Simulation summary

low-cristobalite SiO2(101) (single-silanol coverage: 4.9 nm⁻²), band of the bend of OH bonded to Si (the higher in wavenumber of 2 such; one mode per cell) at the reacting site after the step Mg-O-H* + Hf(NMe2)4 → Mg-O-Hf(NMe2)3* + HNMe2 (earlier: MgCp2 binds at O-H and loses Cp as CpH, then H2O replaces the grafted group's Cp with OH, releasing CpH), supercell cross-section 1.6 nm² by rev-vdW-DF2 (remark: such values missed their lab check in r2SCAN+rVV10; the product may have lower forms) → harmonic wavenumber 1165 cm-1
I-adsorbed InP(110) (θ = 10.9 I/nm², initially adsorbate-free surface), removal of one surface atom as PI3(g), 1.47 nm^2 surface supercell by rev-vdW-DF2//r2SCAN+rVV10 (remark: not checked against measurements; a rebuilt layer, which a real surface needn't reach; an upper bound) → removal energy (at the easiest site found, with any ligands taken from the surface) 1.28 eV